Computed values

Calculations on Nb3Ru6Co2Ni [Pmm2] with PET-OMat-S (machine-learned potential) yield a lowest zone-centre optic mode frequency (negative when imaginary) of 96.62 1/cm. With EAM (force field), we obtain for Co3PtPdNi [Pmm2] a lowest zone-centre optic mode frequency (negative when imaginary) of 65.78 1/cm. Calculations on In3B2P2As3 [R3m] with MACE-MPA-0 (machine-learned potential) yield a lowest zone-centre optic mode frequency (negative when imaginary) of 26.56 1/cm. With PBE+D3(BJ), we obtain for ordered GaTe0.5Se0.5 [P-6m2] (at 1 GPa) a lowest zone-centre optic mode frequency (negative when imaginary) of 24.34 1/cm. Calculations on ordered Sc0.5Al0.5N [P4/mmm] (on the lattice of ScGaN2) with PBE yield a lowest zone-centre optic mode frequency (negative when imaginary) of -117.4 1/cm. With PET-OMat-S (machine-learned potential), we obtain for InAl2N2As [P3m1] a lowest zone-centre optic mode frequency (negative when imaginary) of 51.02 1/cm. With PET-MAD-S 1.6 (machine-learned potential), we obtain for AlB2-type YB2 [P6/mmm] (-1% biaxial strain in the (0001) plane) a lowest zone-centre optic mode frequency (negative when imaginary) of 321.5 1/cm. Calculations on NaAg2NbS4 [I-42m] with SevenNet-l3i5 (machine-learned potential) yield a lowest zone-centre optic mode frequency (negative when imaginary) of 39.24 1/cm. Calculations on ordered Si0.5Ge0.5 [Pmma] (-2.4% uniaxial strain along [001], other dimensions held) with PBE yield a lowest zone-centre optic mode frequency (negative when imaginary) of 94.67 1/cm. Calculations on ZrCrN2 [P-3m1] with PET-OMat-S (machine-learned potential) (remark: not the ground state) yield a lowest zone-centre optic mode frequency (negative when imaginary) of 151.9 1/cm. With PET-OMAD-S (machine-learned potential), we obtain for GaSb [Pa-3] a lowest zone-centre optic mode frequency (negative when imaginary) of 51.12 1/cm. Calculations on Hf2TaC3 [I4/mmm] with PET-MAD-S 1.6 (machine-learned potential) yield a lowest zone-centre optic mode frequency (negative when imaginary) of 113.4 1/cm. With PBEsol, we obtain for ordered Ge0.875Si0.125 [P3m1] (+1% biaxial strain in the (0001) plane) a lowest zone-centre optic mode frequency (negative when imaginary) of 48.53 1/cm. With PBE, we obtain for SrMg2N2 [P-3m1] (-1.2% biaxial strain in the (0001) plane) a lowest zone-centre optic mode frequency (negative when imaginary) of 131.7 1/cm, a relative permittivity ε_r (electronic contribution, averaged over directions) of 6.132 and an isotropically averaged refractive index n(λ → ∞) of 2.476. With PBEsol, we obtain for cubic SrSnO3 [Pm-3m] a lowest zone-centre optic mode frequency (negative when imaginary) of 59.49 1/cm, a relative permittivity ε_r (electronic contribution, averaged over directions) of 4.304, an isotropically averaged refractive index n(λ → ∞) of 2.075 and a birefringence (n_e − n_o) of 0.000. Calculations on ordered Al0.5Ga0.5As [P-4m2] (-1.6% biaxial strain in the (001) plane) with PBEsol yield a lowest zone-centre optic mode frequency (negative when imaginary) of 55.46 1/cm.